Simulation summary

Q: What does HSE06 give for the (110) Pb5SnS6 surface (P2/m, monoclinic) (7.2 Å thick film)?
A: The CBM depth below vacuum is 3.86 eV.

Task: estimate the LDA result for the (11-20) ordered AlP0.2Sb0.8 surface (R3m, rhombohedral) (4.3 Å thick film).
Answer: CBM depth below vacuum 3.72 eV

Q: What does WC give for a (110) film of MgC2 (about 14 Å thick)?
A: The CBM depth below vacuum is 4.04 eV.

Task: estimate the vdW-DF2 result for the (110) surface of lanthanum dititanate (La2Ti2O7) (C2/m, monoclinic) (17.3 Å thick film).
Answer: CBM depth below vacuum 2.83 eV

Task: estimate the r2SCAN result for the (100) surface of Na2ZnPH (P21/m) (12.0 Å film).
Answer: CBM depth below vacuum 0.85 eV

Task: estimate the HISS result for the (11-20) Ga2Al2NP3 surface (R3m, rhombohedral) (3.7 Å thick film).
Answer: CBM depth below vacuum 3.20 eV

Q: What does r2SCAN give for a film, in (100) orientation, of Sr2In2O5 (roughly 14 angstroms thick, using the ordered phase's crystallographic axes)?
A: The CBM depth below vacuum is 2.26 eV.

Q: What does r2SCAN+rVV10 give for the (110) CsInBr3 surface (Fm-3m, cubic) (8.0 Å thick film)?
A: The CBM depth below vacuum is 3.81 eV.

Q: What does HSE06 give for the (11-20) RbGeVCl6 surface (P312, trigonal) (13.0 Å thick film)?
A: The CBM depth below vacuum is 4.69 eV.

Task: estimate the rVV10 result for a 2D form of H3OBr (R3m, rhombohedral) (2-layer) (remark: doubtful).
Answer: CBM depth below vacuum 3.35 eV

Q: What does PBEsol+D3 give for a 2D form of Ga4Te2SeS?
A: The CBM depth below vacuum is 3.92 eV.

Task: estimate the HSE12 result for the (100) surface of RbCaCl3 (P4/mbm) (3.7 Å film).
Answer: CBM depth below vacuum 1.81 eV

Task: estimate the PBEsol result for the (100) In4AlPSb4 surface (Imm2, orthorhombic) (8.9 Å thick film).
Answer: CBM depth below vacuum 3.93 eV

Task: estimate the HLE16 result for a film, in (100) orientation, of Cd2HgTe3 (film thickness ca. 14 Å, Miller–Bravais indices {11-20} in the hexagonal parent, S substitution at the outermost Te positions).
Answer: CBM depth below vacuum 5.40 eV

Task: estimate the TASK result for a 2D form of HfTiSnS6 (Cm, monoclinic) (3-layer) (remark: doubtful).
Answer: CBM depth below vacuum 5.66 eV

Q: What does BEEF-vdW give for a substitutional Ni impurity at the Co site in a sheet of AuCoF6 (1 of 4 replaced)?
A: The CBM depth below vacuum is 7.91 eV.